{"compound": "N8Si5Ti", "space_group": "I-4", "method": "PBEsol", "density [g/cm³]": 3.541, "mean distance to the nearest neighbour [Å]": 1.752, "lattice constant a [Å]": 6.559, "lattice constant c [Å]": 6.548, "mean distance from the Ti site to its 4 nearest neighbours [Å]": 1.880}
{"compound": "InGa2AlS6", "space_group": "R3", "method": "PBEsol", "density [g/cm³]": 4.214, "mean distance to the nearest neighbour [Å]": 2.403, "lattice constant a [Å]": 6.216, "lattice constant c [Å]": 16.73, "mean distance from the S site to its 4 nearest neighbours [Å]": 2.489}
{"compound": "CdHgCl4", "space_group": "P-4m2", "method": "PBE+D3(BJ)", "density [g/cm³]": 4.787, "mean distance to the nearest neighbour [Å]": 2.537, "lattice constant a [Å]": 4.402, "mean distance from the Cl site to its 2 nearest neighbours [Å]": 2.537}
{"compound": "AgScTe2", "space_group": "R3m", "method": "PBEsol", "density [g/cm³]": 6.055, "mean distance to the nearest neighbour [Å]": 2.754, "lattice constant a [Å]": 4.206, "lattice constant c [Å]": 21.92, "mean distance from the Te site to its first shell of neighbours [Å]": 2.859}
{"compound": "Ca3CdIn3Pb", "space_group": "R-3m", "method": "PBEsol", "density [g/cm³]": 5.918, "mean distance to the nearest neighbour [Å]": 3.309, "lattice constant a [Å]": 6.948, "lattice constant c [Å]": 15.79, "mean distance from the In site to its 12 nearest neighbours [Å]": 3.392}
{"compound": "Ru7Cu", "space_group": "P4/mmm", "method": "LDA", "density [g/cm³]": 12.09, "mean distance to the nearest neighbour [Å]": 2.564, "lattice constant a [Å]": 4.370, "lattice constant c [Å]": 5.545, "mean distance from the Cu site to its 10 nearest neighbours [Å]": 2.586}
{"compound": "Al2O6ScY", "space_group": "I-42m", "method": "LDA", "density [g/cm³]": 5.011, "mean distance to the nearest neighbour [Å]": 1.920, "lattice constant a [Å]": 5.091, "lattice constant c [Å]": 7.256, "mean distance from the Y site to its 8 nearest neighbours [Å]": 2.427}
{"compound": "CuSe", "space_group": "P63mc", "experiment": "CuSe (klockmannite, P63/mmc): density 6.122 g/cm³ (298 K, X-ray density)", "method": "PBEsol", "remark": "doubtful", "density [g/cm³]": 6.017}
{"compound": "LiCo3C", "space_group": "Pm-3m", "method": "PBE", "density [g/cm³]": 6.334, "mean distance to the nearest neighbour [Å]": 2.012, "lattice constant a [Å]": 3.716, "mean distance from the Li site to its 12 nearest neighbours [Å]": 2.628}
{"compound": "Ni2Ru3", "space_group": "P4/mmm", "method": "PBE", "density [g/cm³]": 10.99, "mean distance to the nearest neighbour [Å]": 2.600, "lattice constant a [Å]": 2.631, "lattice constant c [Å]": 18.36, "mean distance from the Ru site to its 12 nearest neighbours [Å]": 2.627}
{"compound": "CoTi", "space_group": "P4/nmm", "method": "PBEsol", "density [g/cm³]": 6.800, "mean distance to the nearest neighbour [Å]": 2.455, "lattice constant a [Å]": 3.006, "lattice constant c [Å]": 5.774, "mean distance from the Co site to its 9 nearest neighbours [Å]": 2.551}
{"compound": "RhCuAl2", "space_group": "P4/mmm", "method": "PBE", "density [g/cm³]": 6.795, "mean distance to the nearest neighbour [Å]": 2.596, "lattice constant a [Å]": 2.994, "lattice constant c [Å]": 6.008, "mean distance from the Cu site to its 8 nearest neighbours [Å]": 2.596}
{"compound": "Rb5Ag3", "space_group": "P3m1", "method": "PBE", "density [g/cm³]": 2.619, "mean distance to the nearest neighbour [Å]": 3.524, "lattice constant a [Å]": 4.867, "lattice constant c [Å]": 23.20, "mean distance from the Rb site to its first shell of neighbours [Å]": 4.283}
{"compound": "wurtzite HgS", "space_group": "P63mc", "experiment": "HgS (trigonal, red, P3121): density 8.1 g/cm³ (293 K)", "method": "rev-vdW-DF2", "density [g/cm³]": 7.307, "mean distance to the nearest neighbour [Å]": 2.578, "lattice constant a [Å]": 4.211, "lattice constant c [Å]": 6.886, "shortest distance from Hg to another atom [Å]": 2.578}
{"compound": "K4O4Sn", "space_group": "P-43m", "experiment": "K4O4Sn (P-1): density 3.12 g/cm³", "method": "PBEsol", "density [g/cm³]": 3.295, "mean distance to the nearest neighbour [Å]": 2.367, "lattice constant a [Å]": 5.549, "mean distance from the O site to its first shell of neighbours [Å]": 1.991}
{"compound": "Al2BiSb", "space_group": "P4mm", "method": "PBE+D3(BJ)", "density [g/cm³]": 6.005, "mean distance to the nearest neighbour [Å]": 2.799, "lattice constant a [Å]": 4.262, "lattice constant c [Å]": 5.857, "mean distance from the Al site to its 12 nearest neighbours [Å]": 3.364}
{"compound": "Hf2O6PbSn", "space_group": "Amm2", "method": "PBE", "density [g/cm³]": 8.801, "mean distance to the nearest neighbour [Å]": 2.090, "lattice constant a [Å]": 8.260, "lattice constant b [Å]": 5.889, "lattice constant c [Å]": 6.042, "mean distance from the Pb site to its 5 nearest neighbours [Å]": 2.613}
{"compound": "O6PbRu2Sr", "space_group": "Imm2", "method": "PBEsol", "density [g/cm³]": 8.189, "mean distance to the nearest neighbour [Å]": 2.082, "lattice constant a [Å]": 5.507, "lattice constant b [Å]": 7.781, "lattice constant c [Å]": 5.612, "mean distance from the Pb site to its 12 nearest neighbours [Å]": 2.780}
{"compound": "CGe2SnZr2", "space_group": "I-4m2", "method": "PBEsol", "density [g/cm³]": 5.458, "mean distance to the nearest neighbour [Å]": 2.395, "lattice constant a [Å]": 3.973, "lattice constant c [Å]": 17.68, "mean distance from the Zr site to its 2 nearest neighbours [Å]": 2.178}
{"compound": "S8W3", "space_group": "Cmmm", "method": "PBE", "density [g/cm³]": 5.858, "mean distance to the nearest neighbour [Å]": 2.349, "lattice constant a [Å]": 7.801, "lattice constant b [Å]": 12.65, "lattice constant c [Å]": 4.641, "mean distance from the S site to its first shell of neighbours [Å]": 2.466}
{"compound": "Cr2O6PbSn", "space_group": "P4mm", "method": "rev-vdW-DF2", "density [g/cm³]": 6.828, "mean distance to the nearest neighbour [Å]": 1.936, "lattice constant a [Å]": 3.734, "lattice constant c [Å]": 9.174, "mean distance from the Sn site to its 4 nearest neighbours [Å]": 2.342}
{"compound": "Al2RhTi", "space_group": "R-3m", "method": "PBE", "density [g/cm³]": 5.456, "mean distance to the nearest neighbour [Å]": 2.652, "lattice constant a [Å]": 2.897, "mean distance from the Rh site to its 12 nearest neighbours [Å]": 2.740}
{"compound": "AgCu5Sn2", "space_group": "Pmm2", "method": "PBE", "density [g/cm³]": 8.883, "mean distance to the nearest neighbour [Å]": 2.675, "lattice constant a [Å]": 4.369, "lattice constant b [Å]": 5.847, "lattice constant c [Å]": 4.851, "mean distance from the Ag site to its 12 nearest neighbours [Å]": 2.872}
{"compound": "GeSc2Se2Te2", "space_group": "R3m", "method": "PBEsol", "density [g/cm³]": 5.062, "mean distance to the nearest neighbour [Å]": 2.669, "lattice constant a [Å]": 3.746, "lattice constant c [Å]": 46.61, "mean distance from the Sc site to its 6 nearest neighbours [Å]": 3.206}
{"compound": "In", "space_group": "Fm-3m", "experiment": "In (face-centred tetragonal, I4/mmm): density 7.3 g/cm³ (293 K)", "method": "PBEsol", "density [g/cm³]": 7.469, "mean distance to the nearest neighbour [Å]": 3.305, "lattice constant a [Å]": 4.674, "mean distance from the In site to its 12 nearest neighbours [Å]": 3.305}
{"compound": "S4TiZr", "space_group": "P-6m2", "method": "PBE+D3(BJ)", "density [g/cm³]": 3.722, "mean distance to the nearest neighbour [Å]": 2.505, "lattice constant a [Å]": 3.432, "lattice constant c [Å]": 11.69, "mean distance from the Zr site to its 6 nearest neighbours [Å]": 2.543}
{"compound": "MnRu3", "space_group": "R-3m", "method": "PBEsol", "remark": "not the ground state", "density [g/cm³]": 11.05, "mean distance to the nearest neighbour [Å]": 2.585, "lattice constant a [Å]": 8.425, "lattice constant c [Å]": 2.628, "mean distance from the Ru site to its 8 nearest neighbours [Å]": 2.596}
{"compound": "C5NbTa4", "space_group": "P-6m2", "method": "PBEsol", "density [g/cm³]": 12.86, "mean distance to the nearest neighbour [Å]": 2.254, "lattice constant a [Å]": 3.025, "lattice constant c [Å]": 14.29, "mean distance from the C site to its 6 nearest neighbours [Å]": 2.256}
{"compound": "NbScSe4", "space_group": "P-6m2", "method": "PBE+D3(BJ)", "density [g/cm³]": 5.650, "mean distance to the nearest neighbour [Å]": 2.648, "lattice constant a [Å]": 3.461, "lattice constant c [Å]": 12.86, "mean distance from the Sc site to its 6 nearest neighbours [Å]": 2.691}
{"compound": "MgO2Sn", "space_group": "P4mm", "method": "PBE+D3(BJ)", "density [g/cm³]": 4.251, "mean distance to the nearest neighbour [Å]": 2.055, "lattice constant a [Å]": 3.865, "lattice constant c [Å]": 4.576, "mean distance from the Mg site to its 4 nearest neighbours [Å]": 2.001}
{"compound": "HfMg", "space_group": "Cmcm", "method": "r2SCAN", "density [g/cm³]": 7.669, "mean distance to the nearest neighbour [Å]": 2.899, "lattice constant a [Å]": 3.107, "lattice constant b [Å]": 12.25, "lattice constant c [Å]": 4.613, "mean distance from the Mg site to its 11 nearest neighbours [Å]": 3.138}
{"compound": "CSi2", "space_group": "P3m1", "method": "PBEsol", "density [g/cm³]": 3.068, "mean distance to the nearest neighbour [Å]": 1.983, "lattice constant a [Å]": 2.819, "lattice constant c [Å]": 21.45, "mean distance from the C site to its 4 nearest neighbours [Å]": 1.744}